Computed values

Stillinger-Weber (force field) predicts that tetragonal ordered Cd0.2Hg0.8S (space group I-4m2, tetragonal) (remark: without LO-TO splitting) has a highest Γ-point phonon frequency of 365 cm-1.